Simulation summary

the second transition state in the aqueous cleavage of the Si-H bond of Si-H on the dimer of a nine-atom cage cut from Si(100) and capped with H (a cluster model of silicon) by water, 3 further explicit waters, in pure water, associative path; at this point: Si-H breaks and 2 H transfers
functional: ωB97M-V/SMD//B3LYP-D4
bond order (Wiberg) of the Si–H linkage to the departing fragment: 0.42
IAO-derived charge of the silicon center: 0.53 e
net atomic charge of the leaving H from IAO population analysis: -0.31 e

gas-phase dissociation IrMeF3 → IrF3 + CH3
functional: CCSD(T)//ωB97X-D3(BJ)
remark: not checked against measurements; a ground state's spin is unsure
BDE at 0 K: 2.11 eV

the reaction Si(CH3)(OC(CH3)(CHC(CH3)(O)))* → SiOC(CH3)(CHC(CH3)(O))* + CH3* on Cu(111)
functional: rev-vdW-DF2
remark: not checked against measurements
energy change of the surface reaction, each species adsorbed on its own: 1.10 eV

H-terminated Si(111) (one H per surface Si atom), etch step (*Si)GeHCl2 + HF(g) + H2O(g) → *SiH + GeHCl2F(g) + H2O(g) (HF breaking the last Ge-Si back bond, with H2O as the proton's relay), 1.15 nm² surface cell
functional: HSE06-D3(BJ)//r2SCAN+rVV10
remark: not checked against measurements
energy change on co-adsorbing the two unreacted molecules (negative means bound): -0.79 eV
reaction energy ΔE$_r$ (free reactants → free products): 0.36 eV
relative energy of the adsorbed product state (separated reactants = 0): -0.22 eV
energy change on desorption of both gaseous product molecules: 0.57 eV

gas-phase dissociative ionization e⁻ + Te(vinyl)Cl → TeCl⁺ + C2H3 + 2 e⁻
functional: PBE0-D3(BJ)//ωB97X-D3(BJ)
remark: not checked against measurements
thermodynamic threshold (T = 0 K): 11.43 eV

added Cu atom in a-SiCN:H (H content 21 at.%), midgap Fermi level
functional: PBEsol on r2SCAN geometries
remark: not checked against measurements; the glass is a bond-switching model; charge or spin leaves the guest in some cells; the guest binds to a flaw of the glass in some cells
energetically favored charge state: 0.00 e

gas-phase reaction Zr(OMe)3(OtBu) → Zr(OH)(OMe)3 + Me2C=CH2
functional: CCSD(T)//PBE0-D3(BJ)
remark: not checked against measurements
enthalpy change of the reaction at 298 K: 72.9 kJ/mol

Ge–H bond cleavage in the germanium cluster model Ge(GeH$_3$)F$_2$-H by HF$_2$⁻ in aqueous solution, 3 extra explicit H2O, [etchant] = 1 M, associative alternative to the lowest pathway found
functional: LC-ωPBE-D3(BJ)/SMD//B3LYP-D4
remark: this method missed its lab check; rough, as a constrained structure stands in for a saddle; ωB97M-V's barriers for Ge and SiGe are far above those from measured etch rates
Gibbs energy of activation at 25 °C taken as the largest increase from the reactants or any preceding minimum: 128.0 kJ/mol

gas-phase reaction SeH(OEt) → Se + EtOH
functional: r2SCAN-D4//PBE0-D3(BJ)
remark: not checked against measurements
enthalpy change of the reaction at 298 K: 104.8 kJ/mol

intermediate of the gas-phase ligand exchange Ir(acac)(cod) + BH3 → IrH(cod) + BH2OC(CH3)(CHC(CH3)(O)), singlet, with both the old and the new bonds; acac: acetylacetonate, cod: 1,5-cyclooctadiene
functional: ωB97X-D3(BJ)
Ir–O distance (bond broken in the reaction): 2.09 angstrom
Mayer bond order of the Ir–O bond broken in the reaction: 0.32
B–H distance (bond broken in the reaction): 1.30 angstrom
Mayer bond order of the B–H bond broken in the reaction: 0.71
Ir-H bond distance (bond that forms during the reaction): 1.86 angstrom
Mayer bond order of the Ir–H bond formed in the reaction: 0.27

freestanding (011)-oriented HfO$_2$ thin film 8 cation layers thick, cut from the ferroelectric orthorhombic Pca2_1 phase, c as the polar axis, 1 O removed from each side per 37 Å² cell, 2 Cl added for every O removed
functional: r2SCAN on r2SCAN+rVV10 geometries
remark: not checked against measurements
E(parent bulk) − E(monoclinic P21/c bulk): 61.7 meV per cation

the gas-phase dissociation SnHF2 → SnF2 + H
functional: ωB97M-V//ωB97X-D3(BJ)
remark: not checked against measurements
BDE at 0 K: 0.81 eV

an isolated pair of neutral Ir and Pb atoms, lowest electronic state found, classical scattering by the repulsive part of the potential, Ir striking Pb at rest, by laboratory energy
functional: scalar-relativistic r2SCAN
remark: not checked against measurements
elastic stopping cross section at 193 eV: 580 eV Å²
elastic stopping cross section at 578 eV: 1160 eV Å²
elastic stopping cross section at 1928 eV: 2290 eV Å²
elastic stopping cross section at 5783 eV: 3980 eV Å²

Ge$_3$LaOs (I4mm, no. 107), after r2SCAN structural relaxation
functional: DFT-HSE06
ballistic conductance per unit area across the (001) plane: 0.452 ×10¹⁵ S/m²
ballistic conductance per unit area across the (100) plane: 0.307 ×10¹⁵ S/m²
ballistic conductance per unit area across the (110) plane: 0.296 ×10¹⁵ S/m²
ballistic conductance per unit area across the (101) plane: 0.345 ×10¹⁵ S/m²
ballistic conductance per unit area across the (111) plane: 0.318 ×10¹⁵ S/m²

TiO$_2$ (amorphous), reaction Ti-O + NH3 → Ti-NH2 + H-O of one molecule with one Ti-O bond, for one representative 1.82 Å Ti–O bond, attacked Ti coordinated by 5 O, leaving O by 2 Ti, Ti–O–Ti angle 146°
functional: PBE0-D3(BJ) on r2SCAN+rVV10 geometries
remark: the same calculation in r2SCAN+rVV10 missed its lab check on reaction energies; a learned potential made the glass; other bonds change too; the search is unsure in glasses with a metal; the attacked bond doesn't fully break
energy change on reaction, starting from the free gas and the gas-free glass (negative when favoured): 1.27 eV

O vacancy holding one H in amorphous In-Zn oxide (In:Zn = 2:1), avg. of 3 sites, NN = 2 In + 2 Zn, ε$_F$ at CBM, vs. 1/2 O$_2$ and 1/2 H$_2$
functional: DFT-HSE06
remark: a learned potential made the glass; not checked against measurements; some of its traps are shallow in r2SCAN, and may ionise in a larger cell
energy of formation for charge state -1: 5.63 eV

(201)[010] STGB in β-Sn
functional: DFT-r2SCAN
remark: not checked against measurements; r2SCAN puts another bulk phase lower; a lower structure may exist; may depend on the cell's size; the boundary is a wide layer
separation energy per unit area with respect to the crystal's relaxed free surfaces: 0.77 J/m2

AlI* + H* -> Al* + HI* on RhAl(110) (Al/Rh termination)
functional: harmonic transition-state theory on optB88-vdW//rev-vdW-DF2
remark: the same calculation in rev-vdW-DF2 missed its lab check on barriers; probably too high; only an estimate, as no saddle converged
log10 of the forward rate coefficient in s⁻¹ per surface site at 200 °C, for unit coverages of the reactants: -10.9
log10 of the forward rate coefficient in s⁻¹ per surface site at 300 °C, for unit coverages of the reactants: -6.5
log10 of the forward rate coefficient in s⁻¹ per surface site at 400 °C, for unit coverages of the reactants: -3.3
log10 of the reverse rate constant in s⁻¹ at 300 °C, per site at unit coverages: 9.4

Al (Fm-3m), V migration by the vacancy mechanism, path: the lowest for long-range travel, on Al's site, paired with a vacancy of Al
functional: DFT-r2SCAN
remark: the same calculation in PBEsol missed its lab check
activation volume for migration (positive when the barrier increases with pressure): 4.7 Å³
biaxial strain sensitivity of the activation energy for migration, (111) plane, tension positive, signed minimum over orientations: -48 meV/%
dE_m/dε for in-plane biaxial strain, (111) plane (ε > 0 in tension, max. over orientations): -16 meV/%
lower limit over orientations of the slope of hopping barrier versus tensile strain, uniaxial loading along [100]: -79 meV/%
upper limit over orientations of the slope of hopping barrier versus tensile strain, uniaxial loading along [100]: 26 meV/%

bare wurtzite ZnO(10-10), ordered monolayer of the phosphonic acid C4H11O3P (R-PO(OH)2 → RPO3H* + H*, R = butyl, H* on a surface anion), coverage 2.39 molecules nm⁻², 2 per surface cell
functional: r2SCAN+rVV10 on rev-vdW-DF2 geometries
remark: this kind of calculation missed its lab check; such changes were mostly too negative; protons moved, so the layer isn't quite the equation's product
work function change upon coating (vacuum level shift, no band bending): -0.37 eV

amorphous multicomponent oxide with In, Ga and Zn cations in a mole ratio of 1:3:2, Zn atom (bonded to 4 O; 3.87 Å from the defect) at an O vacancy holding one H (charge +1; as H on metal; the missing O was bonded to 2 Ga and 1 Zn; nearest metals Ga at 1.9 Å, Zn at 1.9 Å, Ga at 2.4 Å, Ga at 3.7 Å and Zn at 3.9 Å)
functional: DFT-r2SCAN
remark: such values missed their lab check; a learned potential made the glass
⁶⁷Zn C_Q: 25.0 MHz
asymmetry parameter η of the electric field gradient tensor: 0.61

the aqueous oxidation of the Si-H bond of Si(OH)-H on an edge of a ten-atom cage cut from silicon and capped with H, as on a (100) face (a cluster model of silicon) by HO2⁻, 3 further explicit waters, etchant at 1 mol/L, multistep oxidation
functional: PBE0-D3(BJ)/SMD//B3LYP-D4
remark: this method missed its lab check
ΔG of the reactant complex vs. separated reactants (25 °C): -16.9 kJ/mol
activation free energy from the separated reactants to the first transition state (Si–O bond formation) at 25 °C: 29.1 kJ/mol
ΔG(INT) vs. separated reactants (adduct, 25 °C): 5.3 kJ/mol
G$_{rel}$ of TS2 (H–O formation + Si–H scission + O–O scission + H transfer, 25 °C, zero at isolated reactants): 34.7 kJ/mol
G(product complex) − G(separated reactants) at 25 °C: -448.4 kJ/mol

bcc Mo(100) with 3.8 × 10¹⁴ atoms/cm² of randomly deposited Cl after a post-deposition anneal, sample-averaged (N = 2), 159 Å² surface area per cell
functional: r2SCAN + Boltzmann transport
remark: this method missed its lab check; the bare face reconstructs in this cell
diffuse scattering fraction 1 - p (0 for specular scattering): 0.746
resistivity size-effect coefficient per surface, Δρ × t, thick-film limit: 9.54 μΩ cm nm

gas-phase ion-pair formation e⁻ + Ni(CO)(N2) → Ni(N2)⁻ (as loosely held pieces) + CO⁺ + e⁻
functional: ωB97M-V//ωB97X-D3(BJ)
remark: not checked against measurements; unsure, as CCSD(T) disagrees; the double hybrid and the other functionals disagree
thermodynamic threshold (T = 0 K): 15.43 eV